Computed values

rev-vdW-DF2 gives the band of the Si-O stretch of OH bonded to Si (mixed with the bend of OH bonded to Si; motion of the slab's own bonds; one mode per cell) at the reacting site before the step O-Hf(OMe)3* → O-HfH(OMe)2* + H2C=O (earlier: Hf(OMe)4 monomer binds at O-H and loses OMe as MeOH) on (101)-oriented alpha-cristobalite SiO2 with 4.9 Q3 Si-OH surface sites per nm² (1.6 nm² cell) a mean length of the stretching bonds of 1.631 Å.